| formula | symmetry | case | theory | remark | result |
|---|---|---|---|---|---|
| Al7BN8 | Cm | Ni on B's site, an ordered alloy | r2SCAN with HSE06 band edges | this method missed its lab check on levels | zero-phonon line energy E_ZPL for capture of an electron by the defect with charge 0 2.97 eV; reorganization energy for electron capture by the q = 0 defect 0.59 eV; ⟨ħω⟩ (e⁻ capture, initial q = 0) 87 meV; Huang–Rhys factor S (lower bound, electron capture, q = 0) 6.8; classical barrier for nonradiative electron capture in the 0 charge state 2.38 eV; 300 K emission peak width (FWHM) for capture of a CBM electron by the 0 charge state 0.55 eV |
| CaF2 | Fm-3m | interstitial Pt | r2SCAN with HSE06 band edges | a lower state may be missing | zero-phonon line energy E_ZPL for capture of an electron by the defect with charge +1 4.73 eV; reorganization energy for electron capture by the q = +1 defect 2.38 eV; 300 K emission peak width (FWHM) for capture of a CBM electron by the +1 charge state 0.90 eV |
| rhombohedral LaAlO₃ | R3̄c | substitutional Ce impurity at the Al site (Ce_Al) | HSE | not checked against measurements | zero-phonon line (ZPL) for hole capture at q = 0 4.17 eV; Franck–Condon shift for hole capture at charge 0 1.07 eV; mean phonon energy of the q → q + 1 hole-capture transition with q = 0 90 meV; HR factor S, lower limit (h⁺ capture, charge state 0) 11.9; classical nonradiative hole-trapping barrier (defect charge 0 before capture) 2.26 eV; vertical emission energy for radiative hole capture by the 0 state 3.11 eV |
| Mg₃CdTe₄ | P4̄3m | substitutional Bi impurity at the Te site (Bi_Te), an ordered alloy | HSE | not checked against measurements | zero-phonon line energy E_ZPL for capture of an electron by the defect with charge 0 1.62 eV; reorganization energy for electron capture by the q = 0 defect 0.46 eV; ⟨ħω⟩ (e⁻ capture, initial q = 0) 25 meV; Huang–Rhys factor S (lower bound, electron capture, q = 0) 18.6; classical barrier for nonradiative electron capture in the 0 charge state 0.73 eV; emission peak energy for radiative electron capture in charge state 0 1.16 eV |
| InAl₃As₄ | P4̄3m | substitutional K impurity at the Al site (K_Al), an ordered alloy | DD-RSH-CAM | - | zero-phonon line energy E_ZPL for capture of an electron by the defect with charge -1 1.12 eV; reorganization energy for electron capture by the q = -1 defect 0.21 eV; ⟨ħω⟩ (e⁻ capture, initial q = -1) 32 meV; Huang–Rhys factor S (lower bound, electron capture, q = -1) 6.7; classical barrier for nonradiative electron capture in the -1 charge state 0.97 eV; emission peak energy for radiative electron capture in charge state -1 0.91 eV |
| MgZn₃Se₄ | P4̄3m | interstitial Co atom (Coᵢ), an ordered alloy | HSE | a lower state may be missing; this method missed its lab check on levels | zero-phonon line energy E_ZPL for capture of an electron by the defect with charge +2 1.88 eV; reorganization energy for electron capture by the q = +2 defect 0.56 eV; emission peak energy for radiative electron capture in charge state +2 1.32 eV; 300 K emission peak width (FWHM) for capture of a CBM electron by the +2 charge state 0.41 eV |
| Ga₃AlP₄ | P4̄3m | substitutional Ru impurity at the Ga site (Ru_Ga), an ordered alloy | HSE | - | zero-phonon line energy E_ZPL for capture of an electron by the defect with charge +1 1.44 eV; reorganization energy for electron capture by the q = +1 defect 0.21 eV; ⟨ħω⟩ (e⁻ capture, initial q = +1) 33 meV; Huang–Rhys factor S (lower bound, electron capture, q = +1) 6.5; classical barrier for nonradiative electron capture in the +1 charge state 1.74 eV; emission peak energy for radiative electron capture in charge state +1 1.22 eV |
| HfSiO₄ | I4₁/amd | substitutional Se impurity at the O site (Se_O) | r2SCAN with HSE06 band edges | - | zero-phonon line energy E_ZPL for capture of an electron by the defect with charge +1 5.06 eV; reorganization energy for electron capture by the q = +1 defect 0.88 eV; ⟨ħω⟩ (e⁻ capture, initial q = +1) 70 meV; Huang–Rhys factor S (lower bound, electron capture, q = +1) 12.5; classical barrier for nonradiative electron capture in the +1 charge state 4.98 eV; 300 K emission peak width (FWHM) for capture of a CBM electron by the +1 charge state 0.62 eV |
| MgZn7Se8 | F-43m | Pd on Zn's site, an ordered alloy, on the 4b site with 4 Se neighbours at a mean 2.47 Å | DD-RSH-CAM | - | zero-phonon line energy E_ZPL for capture of an electron by the defect with charge 0 1.62 eV; reorganization energy for electron capture by the q = 0 defect 0.27 eV; ⟨ħω⟩ (e⁻ capture, initial q = 0) 25 meV; Huang–Rhys factor S (lower bound, electron capture, q = 0) 10.7; classical barrier for nonradiative electron capture in the 0 charge state 1.67 eV; emission peak energy for radiative electron capture in charge state 0 1.35 eV |
| rhombohedral BaTiO₃ | - | substitutional Ni impurity at the Ba site (Ni_Ba) | HSE | this method missed its lab check on levels | zero-phonon line energy E_ZPL for capture of an electron by the defect with charge +1 2.75 eV; reorganization energy for electron capture by the q = +1 defect 1.48 eV; ⟨ħω⟩ (e⁻ capture, initial q = +1) 70 meV; Huang–Rhys factor S (lower bound, electron capture, q = +1) 21.0; classical barrier for nonradiative electron capture in the +1 charge state 0.27 eV; emission peak energy for radiative electron capture in charge state +1 1.27 eV |
| HfZrO₄ | P1̄ | substitutional Ca impurity at the Hf site (Ca_Hf), an ordered alloy | r2SCAN with HSE06 band edges + a polaron self-interaction correction | a charge may not be stable | zero-phonon line energy E_ZPL for capture of an electron by the defect with charge -1 4.27 eV; reorganization energy for electron capture by the q = -1 defect 1.41 eV; ⟨ħω⟩ (e⁻ capture, initial q = -1) 62 meV; Huang–Rhys factor S (lower bound, electron capture, q = -1) 22.9; classical barrier for nonradiative electron capture in the -1 charge state 1.44 eV; 300 K emission peak width (FWHM) for capture of a CBM electron by the -1 charge state 0.76 eV |
| Al₂SbAs | P4̄m2 | substitutional Rh impurity at the Al site (Rh_Al), an ordered alloy | DD-RSH-CAM | - | zero-phonon line (ZPL) for hole capture at q = -1 1.05 eV; Franck–Condon shift for hole capture at charge -1 0.22 eV; mean phonon energy of the q → q + 1 hole-capture transition with q = -1 25 meV; HR factor S, lower limit (h⁺ capture, charge state -1) 8.8; classical nonradiative hole-trapping barrier (defect charge -1 before capture) 0.78 eV; vertical emission energy for radiative hole capture by the -1 state 0.83 eV |
| ferroelectric LiTaO₃ | - | substitutional Ni impurity at the Ta site (Ni_Ta) | r2SCAN with HSE06 band edges | a charge may not be stable; this method missed its lab check on levels | zero-phonon line energy E_ZPL for capture of an electron by the defect with charge -2 3.10 eV; reorganization energy for electron capture by the q = -2 defect 1.07 eV; ⟨ħω⟩ (e⁻ capture, initial q = -2) 83 meV; Huang–Rhys factor S (lower bound, electron capture, q = -2) 12.9; classical barrier for nonradiative electron capture in the -2 charge state 0.95 eV; 300 K emission peak width (FWHM) for capture of a CBM electron by the -2 charge state 0.73 eV |
| 2H-MoSe2 | P63/mmc | Cd on Mo's site | HSE | a charge may not be stable | zero-phonon line (ZPL) for hole capture at q = -2 1.13 eV; Franck–Condon shift for hole capture at charge -2 0.03 eV; vertical emission energy for radiative hole capture by the -2 state 1.10 eV; PL FWHM (300 K, hole capture, initial charge -2) 0.09 eV |
| InAl₇N₈ | Cm | substitutional Re impurity at the Al site (Re_Al), an ordered alloy, on the 4b site with 4 N neighbours at a mean 1.90 Å | HSE | - | zero-phonon line energy E_ZPL for capture of an electron by the defect with charge +2 2.33 eV; reorganization energy for electron capture by the q = +2 defect 0.68 eV; ⟨ħω⟩ (e⁻ capture, initial q = +2) 84 meV; Huang–Rhys factor S (lower bound, electron capture, q = +2) 8.1; classical barrier for nonradiative electron capture in the +2 charge state 1.00 eV; emission peak energy for radiative electron capture in charge state +2 1.65 eV |
| rhombohedral AlF₃ | - | substitutional Se impurity at the F site (Se_F) | DD-RSH-CAM | this method missed its lab check on levels | zero-phonon line (ZPL) for hole capture at q = -1 10.06 eV; Franck–Condon shift for hole capture at charge -1 1.52 eV; mean phonon energy of the q → q + 1 hole-capture transition with q = -1 71 meV; HR factor S, lower limit (h⁺ capture, charge state -1) 21.5; classical nonradiative hole-trapping barrier (defect charge -1 before capture) 11.98 eV; vertical emission energy for radiative hole capture by the -1 state 8.54 eV |
| zircon-type ZrSiO₄ | - | substitutional Cu impurity at the Si site (Cu_Si) | DD-RSH-CAM | this method missed its lab check on levels | zero-phonon line energy E_ZPL for capture of an electron by the defect with charge -1 4.91 eV; reorganization energy for electron capture by the q = -1 defect 1.32 eV; ⟨ħω⟩ (e⁻ capture, initial q = -1) 93 meV; Huang–Rhys factor S (lower bound, electron capture, q = -1) 14.1; classical barrier for nonradiative electron capture in the -1 charge state 2.44 eV; emission peak energy for radiative electron capture in charge state -1 3.59 eV |